First-principles data

RbK2Tl2Cl5 in Immm by r2SCAN+rVV10 => 4p-projected electron count per Rb site in the occupied bands 6.0, centroid of the occupied Rb 4p PDOS (E_VBM = 0) -9.50 eV, 3p-projected electron count per K site in the occupied bands 6.0, centroid of the occupied K 3p PDOS (E_VBM = 0) -12.22 eV, 6s-projected electron count per Tl site in the occupied bands 1.9, centroid of the occupied Tl 6s PDOS (E_VBM = 0) -3.38 eV